r²SCAN run on AgZn4Al (C2/c) finished: width of hyperbolic range = 0.00 eV, mean interband ε2 from 800 to 2500 nm = 41
r²SCAN run on orthorhombic Zn2PtCa (Cmcm) finished: width of hyperbolic range = 0.00 eV, mean interband ε2 from 800 to 2500 nm = 40
r²SCAN run on rhombohedral Pt2PdLa (R-3m) finished: width of hyperbolic range = 0.00 eV, mean interband ε2 from 800 to 2500 nm = 35
r²SCAN run on orthorhombic Ga3RhHf4 (Pmm2) finished: width of hyperbolic range = 0.00 eV, mean interband ε2 from 800 to 2500 nm = 44
r²SCAN run on monoclinic Zn3Cu2Sr4 (C2/m) finished: width of hyperbolic range = 0.00 eV, mean interband ε2 from 800 to 2500 nm = 38
r²SCAN run on orthorhombic InZn2Ti2 (Cmmm) finished: width of hyperbolic range = 0.00 eV, mean interband ε2 from 800 to 2500 nm = 40
r²SCAN run on Ba2CaAg3Sn4 (P-4m2) finished: width of hyperbolic range = 0.00 eV, mean interband ε2 from 800 to 2500 nm = 23
r²SCAN run on BaSrAuIn (Amm2) finished: width of hyperbolic range = 0.00 eV, mean interband ε2 from 800 to 2500 nm = 26
r²SCAN run on monoclinic AlGa2Zn6 (C2/m) finished: width of hyperbolic range = 0.00 eV, mean interband ε2 from 800 to 2500 nm = 73
r²SCAN run on hexagonal Ni4ErB (P6/mmm) finished: width of hyperbolic range = 0.00 eV, mean interband ε2 from 800 to 2500 nm = 46
r²SCAN run on orthorhombic Ga2PtRh3 (Pmc21) finished: width of hyperbolic range = 0.00 eV, mean interband ε2 from 800 to 2500 nm = 54
r²SCAN run on tetragonal PdNbZr (P4/nmm) finished: width of hyperbolic range = 0.00 eV, mean interband ε2 from 800 to 2500 nm = 44